DFT results

Z-phase TaCrN in P4/nmm, no. 129 by DFT (LDA) -> N(E) within ~0.2 eV of EF 0.354 states/eV per atom
CaNiMnGe2 in I-4m2, no. 119 by DFT-r2SCAN -> N(E) within ~0.2 eV of EF 0.448 states/eV per atom, spin polarisation near the Fermi level 26.14 %, largest on-site spin moment 3.565 μ_B